DFT results

Compound & Space group & Method & Computed energy band gap [eV] \\
\hline
ScGaAl$_{2}$N$_{4}$ & P$\bar{4}$2m, no. 111 & GW (G₀W₀@PBE) & 4.19 \\